Simulation summary

| crystal | symmetry | method | average interband ε₂ between 800 and 2500 nm |
|---|---|---|---|
| AsCeNTc | P4/nmm | r²SCAN | 20 |
| Fe-Rh-Cu compound Fe₂RhCu | Cmmm | r²SCAN | 31 |
| CaIr4B4 | P42/n | r²SCAN | 15 |
| hafnium osmium silicide (HfOsSi) | P-62m | r²SCAN | 23 |
| BCa₂GePd₆ | R-3m | r²SCAN | 30 |
| Pt-Al compound Pt₈Al | I4/mmm | r²SCAN | 53 |
| calcium manganese carbide (CaMn₂C₂) | Fddd | r²SCAN | 19 |
| Ba-Zn-Sn compound BaZn₂Sn₂ | I4/mmm | r²SCAN | 21 |
| calcium lanthanum nitride (CaLa₂N) | P-3m1 | r2SCAN+rVV10 | 32 |
| YGa2 | Imma | r²SCAN | 31 |
| LaPdGa6 | P4/mmm | r²SCAN | 42 |
| barium magnesium gallium germanide (Ba₂Mg₃GaGe₄) | P-4m2 | r²SCAN | 11 |
| YbRuIrGe2 | I-4m2 | r²SCAN | 24 |
| HfTa2Mo | Immm | r²SCAN | 32 |
| barium platinum aluminum phosphide (Ba₂Pt₆AlP) | R-3m | r²SCAN | 31 |
| Ti-Co-Ga compound Ti₃Co₄Ga | R-3m | r²SCAN | 18 |